* La6C2O3N (space group C2/m): r2SCAN meta-GGA oxygen 2p occupation number per atom 4.8, occupied O 2p band center relative to the Fermi level -4.35 eV, nitrogen 2p occupation number per atom 4.0, occupied N 2p band center relative to the Fermi level -2.36 eV